Computed values

| formula | space group | method | result |
|---|---|---|---|
| Tl2CeI4Br2 | C2/m | r2SCAN+rVV10 | number of 6s electrons per thallium atom in filled states 2.0; Tl 6s-band center vs. VBM (occupied states) -3.95 eV; number of 6p electrons per thallium atom in filled states 0.8; number of 5d electrons per cerium atom in filled states 2.1; number of 4f electrons per cerium atom in filled states 1.0; Ce 4f-band center vs. VBM (occupied states) -0.77 eV |
| Sr₂MnAlTe₅ | Cmc2₁ | r2SCAN+rVV10 | number of 3d electrons per manganese atom in filled states 5.4; occupied Mn 3d band center relative to the Fermi level -3.29 eV; number of 3p electrons per aluminum atom in filled states 1.9; number of 5s electrons per tellurium atom in filled states 1.8; occupied Te 5s band center relative to the Fermi level -10.67 eV; number of 5p electrons per tellurium atom in filled states 4.9 |
| Mg5Nb3N8 | R-3m | r2SCAN | number of 4d electrons per niobium atom in filled states 3.0; occupied Nb 4d band center relative to the Fermi level -5.04 eV; number of 2p electrons per nitrogen atom in filled states 4.5; occupied N 2p band center relative to the Fermi level -4.11 eV |
| Nd₄MgIr | F-43m | r2SCAN | number of 5d electrons per neodymium atom in filled states 2.3; occupied Nd 5d band center relative to the Fermi level -1.42 eV; number of 5d electrons per iridium atom in filled states 8.1; occupied Ir 5d band center relative to the Fermi level -2.63 eV |
| nickel gallate (NiGa₂O₄) | Imma | r2SCAN+U | number of 3d electrons per nickel atom in filled states 8.1; Ni 3d-band center vs. VBM (occupied states) -3.12 eV; number of 4s electrons per gallium atom in filled states 0.5; Ga 4s-band center vs. VBM (occupied states) -6.13 eV; number of 4p electrons per gallium atom in filled states 0.7; Ga 4p-band center vs. VBM (occupied states) -4.13 eV |
| K₄PaPu₃Te₈ | R-3m | r2SCAN+rVV10 | number of 5f electrons per plutonium atom in filled states 5.5; occupied Pu 5f band center relative to the Fermi level -1.02 eV; number of 5s electrons per tellurium atom in filled states 1.7; occupied Te 5s band center relative to the Fermi level -11.28 eV; number of 5p electrons per tellurium atom in filled states 4.6; occupied Te 5p band center relative to the Fermi level -2.88 eV |
| Li2CdGe | Fm-3m | r2SCAN | number of 4d electrons per cadmium atom in filled states 10; occupied Cd 4d band center relative to the Fermi level -9.28 eV; number of 4s electrons per germanium atom in filled states 1.7; occupied Ge 4s band center relative to the Fermi level -8.11 eV; number of 4p electrons per germanium atom in filled states 3.9; occupied Ge 4p band center relative to the Fermi level -2.17 eV |
| Ni5Pt6Sn | Immm | r2SCAN | number of 5p electrons per tin atom in filled states 2.8; occupied Sn 5p band center relative to the Fermi level -5.08 eV |